Simulation summary

With r²SCAN, we obtain for BaNdS6Sn2 (space group Pmc21) an average Bader volume of Ba of 25.6 Å^3, an average Bader volume of Nd of 18.7 Å^3, an average Bader volume of Sn of 17.7 Å^3 and an average Bader volume of S of 27.4 Å^3.